According to HSE06, a (0 0 1)-oriented GdLuO₃ surface [#62] (11.2 Å film) has an ionization energy of 5.86 eV.
At the r²SCAN level, the Br_Cl defect in SrO₆Cl₂ [#43] (1 in 8) (remark: doubtful) shows a substitution energy of 0.42 eV.
At the mBEEF level, the Ba_Nb defect in AlB2-type NbB₂ [#191] (1 in 8) shows a density of states within about 0.4 eV of the Fermi level of 0.331 states/eV per atom.
According to BLYP+U, Bi substituting for Si in Ag2ZnSiTe4 [I-4] (1 in 5) has a calculated widest gap near the Fermi level of 0.598 eV and a calculated gap between filled and empty levels of 0.000 eV.
According to PBEsol, Co substituting for Cr in CrIr7 [Fm-3m] (1 in 4) has a density of states within about 0.4 eV of the Fermi level of 0.919 states/eV per atom, a spin polarisation near the Fermi level of 2.43 % and a largest spin moment on one atom of 1.548 μB.
At the EAM (force field) level, Ni₄Co₈PdPt₃ [#156] shows a shear modulus (Hill average) of 57.40 GPa, a Young's modulus (Hill average) of 155.9 GPa, an elastic constant C11 of 267.2 GPa, an elastic constant C12 of 164.1 GPa, an elastic constant C13 of 124.7 GPa and an elastic constant C33 of 291.1 GPa.
According to HLE17, a two-dimensional crystal of CrSCl [#156] (3 layers) has a magnetic moment of 1.00 μB per atom.
At the r2SCAN+D3(BJ)-ATM+SOC level, the P_S defect (site 1 of 2) in In₃Se₂S₂ [#160] (1 in 8) shows a density of states within about 0.4 eV of the Fermi level of 0.191 states/eV per atom.
According to PBEsol, a (101̄0)-oriented Zr₃RuRh₂ surface [#164] (15.9 Å film) has a density of states within about 0.2 eV of the Fermi level of 0.784 states/eV per atom.
At the r²SCAN level, a (1 0 0)-oriented Au₇CuAl₂ surface [#139] (6.2 Å film) shows a surface energy of 1.02 J/m².
At the HSE06 level, a sheet of Pb2GeBr6 [P-31m] (2 layers) shows an electron effective mass of 0.32 electron masses.
According to optB88-vdW, the Tl_In defect in InGa₂AlP₄ [#156] (1 in 4) has a calculated widest gap near the Fermi level of 0.929 eV and a calculated gap between filled and empty levels of 0.929 eV.